DFT results

According to SOGGA, ordered YAs0.5Sb0.5 in P-6m2, #187 (remark: doubtful: it includes the strain energy of another functional's geometry) has an E_form of -1.27 eV per atom. At the r²SCAN+rVV10 level, ZrTi2Pt2NiGe3 in P1 (P1 order with 56% unlike pairs) (remark: doubtful: it includes the strain energy of another functional's geometry) shows an E_form of -0.91 eV per atom. At the MACE-MPA-0 (machine-learned potential) level, Cd2 Mg2 O5 Zn1 in Cm, #8 shows an E_form of -1.86 eV per atom. At the PBEsol level, As8 O8 S1 Te3 in P4/mmm, #123 shows an E_form of -0.52 eV per atom. According to LDA, Ag1 Si2 Ti1 in P4/nmm, #129 (remark: doubtful: it includes the strain energy of another functional's geometry) has an E_form of -0.32 eV per atom. According to optPBE-vdW, Al1 Co4 Mn2 Sn1 in R-3m, #166 has an E_form of -0.21 eV per atom. At the PBEsol level, Al4 As6 Ga3 In1 N2 in Cm, #8 shows an E_form of -0.21 eV per atom. At the r2SCAN level, MgAl2B6 in P6/mmm shows an E_form of -0.13 eV per atom. At the PBEsol level, Er1 O8 P2 Sc1 in I-4m2, #119 (remark: doubtful: the run may have ended in a false, metastable or unconverged electronic or spin state) shows an E_form of -2.99 eV per atom. At the PBEsol level, Au1 Ba1 La1 Te3 in Cmcm, #63 shows an E_form of -1.31 eV per atom. According to r2SCAN, Nb1 Sn1 in R-3m, #166 has an E_form of 0.12 eV per atom. According to PET-OMAD-S (machine-learned potential), As3 Cd1 In2 P1 Sn1 in Cc, #9 has an E_form of -0.13 eV per atom. According to WC, ZnIn2GeO6 in R3 (remark: doubtful: it includes the strain energy of another functional's geometry) has an E_form of -1.61 eV per atom. According to PBEsol, Co2 Ni1 Sn2 in Pmma, #51 has an E_form of -0.17 eV per atom. At the AM05 level, Mg4La2PtAg in Amm2 shows an E_form of -0.42 eV per atom. At the WC level, Rh1 Ta1 in P4/mmm, #123 (remark: doubtful: it includes the strain energy of another functional's geometry) shows an E_form of -0.48 eV per atom. According to rev-vdW-DF2, Ca1 O4 in P2/m, #10 has an E_form of -1.19 eV per atom. According to PET-MAD-S 1.6 (machine-learned potential), Cd1 Ge1 Na2 S4 in I-42m, #121 has an E_form of -0.93 eV per atom. According to PET-OMat-S (machine-learned potential), Ge1 Mg1 Se2 in Cmc21, #36 has an E_form of -0.66 eV per atom. At the AM05 level, Hf2SiNi4Ge4 in Immm (remark: doubtful: it includes the strain energy of another functional's geometry) shows an E_form of -0.45 eV per atom. At the r2SCAN level, Ga5 Te6 in C2/m, #12 shows an E_form of -0.23 eV per atom. According to PBEsol+D3(BJ), NOBr in Pnma (remark: doubtful: it includes the strain energy of another functional's geometry) has an E_form of -0.14 eV per atom. At the r²SCAN+rVV10 level, Mg1 Pb1 Se2 in Amm2, #38 shows an E_form of -0.85 eV per atom. At the rSCAN level, Bi1 Li1 Sr1 in P-6m2, #187 (remark: doubtful: it includes the strain energy of another functional's geometry) shows an E_form of -0.89 eV per atom.